Q: What does rigid-ion Morse (force field) give for Sr3ZrSn2O9 in Cmmm, #65 (biaxially strained by +1% in the (010) plane)?
A: The strain-induced change in total energy is 2.660 meV atom⁻¹ and the avg. in-plane stress (+ = tension) is 3.045 GPa.